1. clean InP(110), reaction AsH3(g) → AsH2* + H* (dissociative adsorption; AsH2 goes to the In atom and H to the P atom) at two top atoms that surface each other across a trough (bare In and bare P), 1.47 nm² cell: RPBE//r2SCAN+rVV10 (remark: r2SCAN+rVV10 missed its lab check on barriers) E(TS) − E(adsorbed reactants) 0.33 eV, energy of the transition state with respect to the infinitely separated reactants 0.24 eV, reverse barrier 0.44 eV
2. metal-to-metal interface of fcc Al(111) with an interfacial F dose of 8 × 10¹⁴ at/cm², layers from bottom to top, close-packed rows in parallel, the two leads related by a twin: PBEsol + Landauer transport (remark: the same calculation in r2SCAN missed its lab check on sharp joins of pure metals; an idealized interface) specific resistance 1.79 fΩ m², average reflection probability R 72.5 %, G/A (Landauer) 0.4055 ×10¹⁵ S/m²
3. a-SiO2 with an OH site density of 4.1 sites/nm², reaction O-H* + Mo(NMe2)4 → O-Mo(NMe2)3* + HNMe2 (Mo(NMe2)4 = tetrakis(dimethylamido)molybdenum) at a full inhibitor layer of acetic acid (bound by AcOH + OH* → C2H3O2* + H2O; 3.4 per nm²), less one molecule per cell,, in-plane cell area 1.45 nm²: optB88-vdW//r2SCAN+rVV10 (remark: not checked against measurements; from a constrained structure, not a true saddle; one patch of a glass that a learned potential made; the slab has a lower form) apparent activation energy relative to the separated reactants -0.92 eV, ETS − EIS, with the adsorbed state as initial state (IS) 0.05 eV
4. HZO (HfZrO4) (Pc), vacancy–Al complex (V_O–Al_Hf), polar orthorhombic polymorph, (001) planes occupied alternately by hafnium and zirconium, defect of net charge +1 at the oxygen position 2.04 to 2.13 Å from 2 Hf and 2.17 Å from 1 Zr: r²SCAN QTAIM charge of a single O atom 3.7 Å away from the defect centre -1.33 e, QTAIM charge of a single Zr atom 3.9 Å away from the defect centre 2.67 e, QTAIM charge of a single O atom 5.0 Å away from the defect centre -1.33 e, QTAIM charge of a single O atom 5.1 Å away from the defect centre -1.32 e, QTAIM charge of a single Zr atom 5.6 Å away from the defect centre 2.67 e